With r²SCAN+D3(BJ), we obtain for MoReS₄ in Pmmn an E_f of -0.74 eV/atom.